Simulation summary

Compound & Case & Functional & Remark & Ec − ε(0/−1) [eV] & Ec − ε(−1/−2) [eV] & ε(0/−1) − Ev [eV] & ε(−1/−2) − Ev [eV] \\
\hline
interstitial O in amorphous InGaZnO4 & at a site where it rests at charge 0 as a peroxide ion, with O bonded to Ga at 1.88 Å, Zn at 1.98 Å, and O bonded to Zn at 2.02 Å, In at 2.45 Å & HSE06 & a learned potential made the glass; not checked against measurements, and a related check on crystals missed; a single hole may be bound too weakly; one site in one model; includes a lasting rearrangement of the glass & 0.85 & 1.51 & 1.72 & 1.06 \\